First-principles data

* CrTaSe4, sheet, +0.8% uniaxial strain along a shortest lattice vector: GGA-PBEsol net magnetic moment 0.42 μB per atom